DFT results

F-43m phase of GaSb with Si-for-Sb substitution at 6.25% of the Sb positions (doping level 1.1×10²¹ cm⁻³), ordered neutral dopants, r2SCAN+rVV10 lattice parameters of the pristine host, spin-orbit coupling neglected by DFT (r2SCAN) (remark: not checked against measurements) => rms hole–impurity matrix element times supercell volume at momentum transfer 0.73 Å⁻¹, 0.32 eV from the band edge 16 eV Å³